Simulation summary

## rock-salt ZnO, +0.75% uniaxial deformation along [001]
r²SCAN results
energy relative to the unstrained cell: 0.235 meV/atom
uniaxial stress, positive in tension: 0.983 GPa